First-principles data

1. Si dangling bond (backed by two Si and one O) with added O near the interface of SiO2 on Si0.75Ge0.25(001) strained to Si, located in Si0.75Ge0.25, interface 2 at a distance of 0.8 Å: r2SCAN (remark: one site in one model; shallow levels aren't counted; a lower structure may be missing; the passivant also bonds to other atoms) stable charge with the Fermi level at the VBM of Si0.75Ge0.25 0.00 e, stable charge with the Fermi level at the CBM of Si0.75Ge0.25 -1 e